Calculated properties

underdense amorphous InGaZnO$_{4}$ of density 4.75 g/cm³, O atom (bonded to 3 In and 1 Ga; 2.75 Å from the defect) at an O vacancy holding one H (charge +1; as H on metal; the missing O was bonded to 3 In; nearest metals In at 2.0 Å, In at 2.2 Å, In at 2.3 Å, Ga at 3.2 Å and Zn at 3.6 Å) / r2SCAN (remark: not checked against measurements; a learned potential made the glass; without the cell's charged background, about 0.2 eV higher per unit of positive charge; with the core hole its sign may differ) / initial-state chemical shift of the O 1s binding energy from its mean in the defect-free film -0.01 eV / O 1s binding energy shift in the initial-state approximation, relative to the same atom without the defect 0.24 eV